According to r2SCAN+rVV10, the band of the O-H stretch of hydrogen-bonded OH bonded to Hf and Si (one mode per cell) at the reacting site before the step O-HfBr3* + H2S → O-HfBr2(SH)* + HBr (earlier: HfBr4 binds at O-H and loses Br as HBr) on α-cristobalite SiO₂(101) surface with 4.9 single silanol groups per nm² (1.6 nm² per periodic cell) (remark: not checked against measurements) has an infrared intensity (per cell, field normal to the surface) of 1.3 km/mol.

According to rev-vdW-DF2, the band of the C-C stretch of CH2 bonded to two C (mixed with the bend of CH bonded to two C and Ru; C-C stretch of CH bonded to two C and Ru; one mode per cell) at the reacting site after the step Ru(chd)(CO)3 → Ru(chd)(CO)2* + CO (chd = 1,3-cyclohexadiene) on β-Si3N4(0001) with 6.0 NH2 and 6.0 NH per nm² (1.5 nm² cell) (remark: not checked against measurements; the product may have lower forms) has an infrared intensity (per cell, field normal to the surface) of 0.1 km/mol.

At the DFT-PBEsol level, the band of the Si-H stretch of SiH bonded to three Si (5 modes per cell) at the reacting site before the step Si-H* + Ir(acac)3 → Si-Ir(acac)2* + Hacac on Si(100)-(2×1), with one H on each dimer atom (1.2 nm² cell) (remark: not checked against measurements) shows an infrared intensity (per cell, field normal to the surface) of 68 km/mol.

At the DFT-PBEsol level, the band of the Si-H stretch of SiH3 bonded to O (the 3rd highest in wavenumber of 3 such; one mode per cell) at the reacting site before the step O-H* + O-SiH3* → (O)2SiH2* + H2 (earlier: SiH3(NiPr2) binds at O-H and loses NiPr2 as HNiPr2) on a-InGaZnO₄ surface at a coverage of 6.9 OH/nm² (1.2 nm² per periodic cell) (remark: not checked against measurements; one small patch, and a learned potential made the glass) shows an infrared intensity (per cell, field normal to the surface) of 0.3 km/mol.

According to rev-vdW-DF2, the band of the twist of NH2 bonded to two Hf (mixed with the wag of NH2 bonded to two Hf; 2 modes per cell) at the reacting site before the step N-H* + MoO2Cl2 → N-MoO2Cl* + HCl on aminated monoclinic HfO₂(001) with 3.8 bridging NH₂ and 3.8 bridging OH per square nanometre (1.1 nm² per periodic cell) (remark: not checked against measurements) has an infrared intensity (per cell, field normal to the surface) of 2.8 km/mol.